DFT results

formula; space group; system; theory; remark; result
a free-standing (110) film of 6 cation layers cut from rutile (P42/mnm) GeO2; -; 2×1 cell, bare, doped with 1 Hf for Ge per 36 Å² cell, dopants in the outermost cation layer; one-shot HSE06 on r2SCAN+rVV10 orbitals and geometries; not checked against measurements; solution energy (taking up monoclinic HfO2 and giving off rutile GeO2) 1.215 eV per Hf
yttrium-doped wurtzite Al0.67Sc0.33N (16.7% of cation sites); -; (0001) thin film, in-plane biaxial strain -2%, one Al24Sc16Y8N48 quasirandom supercell, homogeneous ferroelectric switching along the path through the planar h-BN-like configuration; r2SCAN meta-GGA; "the same calculation in r2SCAN+rVV10 missed its lab check; real films switch at far lower fields"; "intrinsic coercive field from the path's steepest slope (forward) 27.9 MV/cm; intrinsic coercive field from the path's steepest slope (backward) 27.6 MV/cm"
gas-phase ligand-exchange reaction Pt(CH2CHCH2)2 + SiCl(CH3)3 → Pt(CH2CHCH2)Cl + Si(CH2CHCH2)(CH3)3; -; -; ωB97X-D3(BJ); -; "reaction entropy at 298 K and 1 bar 41.9 J/(mol K); zero-point contribution to the reaction enthalpy -1.7 kJ/mol"
α-cristobalite SiO2(101) with 4.9 single silanols per nm²; -; "Cl atom (bonded to In; accepting 2 H bonds from O) of intact adsorbed InMe2Cl, coverage 0.61 per nm²"; r2SCAN on r2SCAN+rVV10 geometries; -; "Bader charge of Cl (ground state) -0.70 e; Bader charge of Cl (with the core hole, counting its charge) 0.05 e; adsorbate's gain of Bader electrons with the core hole (which overstates the charge transfer) 0.11"
amorphous mixed oxide of indium, gallium and zinc in the atomic proportions 1:3:6; -; "O atom (bonded to 1 Ga and 3 Zn; 3.55 Å from the defect) at an O vacancy holding two H (charge +2; as one H on metal and a hydroxyl; the missing O was bonded to 4 Zn; nearest metals Zn at 1.8 Å, Zn at 2.1 Å, Zn at 2.7 Å, Zn at 2.9 Å and Ga at 3.5 Å)"; LAK on r2SCAN geometries; "such values missed their lab check; a learned potential made the glass"; quadrupole coupling C_Q of ¹⁷O 1.67 MHz
adsorbate-free Cu(100); -; "C atom (bonded to 3 H and C; one of 2 alike) of intact adsorbed acetylacetone (enol), adsorbed at an areal density of 0.99/nm²"; PBEsol ΔSCF on r2SCAN+rVV10 geometries; its lab check passed, but had no case like this; core-level C 1s binding energy (from the Fermi level, calibrated to one measured line) 284.62 eV
Nb4N3; I4/mmm; Ag diffusing by the vacancy mechanism, Nb sublattice, paired with V_Nb, rich limits at the elemental references or the onset of spontaneous vacancy formation, other compounds not considered; RPBE on r2SCAN geometries; "the same calculation in r2SCAN missed its lab check; diffusion in real samples may be far faster"; "activation energy of diffusion with equilibrium vacancies (Nb-rich) 4.42 eV; activation energy of diffusion with equilibrium vacancies (N-rich) 3.04 eV"
a-HfO2/ML-MoS2; -; "Mo atom (bonded to 5 S at 2.37 to 2.40 Å; 2.3 Å from the defect's centre; 3.0 Å into the monolayer MoS2 from the other interface) at an S vacancy (charge -2; spin moment 2 μB; 1.5 Å into the monolayer MoS2 from the interface) in a stack"; PBEsol ΔSCF on HSE06+D3(BJ) geometries; "atoms' shifts narrowly missed their lab check; one small model of the interface; the mean of any spin-split line"; core-level Mo 3d binding-energy shift (relative to the mean line inside the monolayer MoS2 without the defect) -1.30 eV